Computed values

Crystal, Space group, Method, Remark, Result
RuWO5, "I4mm, tetragonal", vdW-DF-C09, -, electronic density of states near the Fermi level (within about 0.4 eV) 0.595 states/eV per atom; spin polarization near EF -0.35 %; largest on-site spin moment 0.032 Bohr magnetons
WReSe2Te2, "P3m1, trigonal", rVV10, -, magnetization M 0.11 μB per atom
cubic PbHfO3, -, PBE, -, VRH shear modulus G 86.03 GPa; Young's modulus (Voigt–Reuss–Hill average) 219.7 GPa; c11 314.2 GPa; c12 89.32 GPa; c44 71.85 GPa; isotropic Poisson ratio (VRH) 0.277
Pb2CoCdO4, "P4/mmm, tetragonal", PBEsol, doubtful, magnetization M 0.23 μB per atom